Simulation summary

InGaZnO$_4$ quenched into the amorphous state at 270 K ps⁻¹, O atom (bonded to 1 In and 2 Ga; 2.92 Å from the defect) at interstitial H (charge -1; as H on metal; nearest metals Ga at 1.7 Å, In at 2.3 Å, Ga at 2.5 Å, Ga at 2.6 Å and Zn at 3.1 Å) by r²SCAN (remark: not checked against measurements; a learned potential made the glass; usually not the lowest form at this charge; without the cell's charged background, about 0.2 eV higher per unit of positive charge; with the core hole its sign may differ) => O 1s binding energy shift without final-state effects, relative to the O average in the defect-free film 0.01 eV, defect-induced initial-state shift in the O 1s binding energy of the same atom 0.13 eV